First-principles data

| compound | symmetry | system | method | result |
|---|---|---|---|---|
| YRhInGa4 | P4/mmm | - | r2SCAN | density of states within about 0.2 eV of the Fermi level 0.252 states/eV per atom |
| IrNiGe2 | Pmc21 | - | PET-OMat-S (machine-learned potential) | volume 15 Å³ per atom |
| hexagonal YZn2Al3 | P6/mmm, hexagonal | - | PBEsol | bulk modulus 84 GPa |
| tetragonal Al3PAs2 | I-4m2, tetragonal | (110) plane strained biaxially by +1.6%, remaining dimensions unchanged | r2SCAN | calculated smallest direct gap 2.187 eV |
| monoclinic Sr2CaPbS4 | P2/m, monoclinic | - | r2SCAN | mean electron effective mass 0.48 electron masses |
| monoclinic Sn2Ge2Se3Te | Pm, monoclinic | +3% [010] uniaxial strain | HSE06 | calculated smallest direct gap 0.984 eV |
| CdSb2 | P-3m1 | - | HSE06 | volume 28 Å³ per atom |
| monoclinic NaLa2TaS3O3 | Pc, monoclinic | - | r2SCAN | mean electronic relative permittivity 5.316; long-wavelength refractive index (mean over directions) 2.306 |
| cubic ordered Mg0.75Zn0.25Te | P-43m, cubic | +4.5% (111) biaxial strain | LDA (VWN) | calculated band gap 1.2 eV |
| monoclinic Rb2LaYO4 | P2/m, monoclinic | - | HSE06 | mean distance from Rb to its 6 nearest neighbours 2.960 Å |
| trigonal In6NP4As | P3m1, trigonal | - | r²SCAN50 | volume 24 Å³ per atom |
| hexagonal Ba5PbSr2Ta4O18 | P-6, hexagonal | - | r2SCAN | volume 16 Å³ per atom |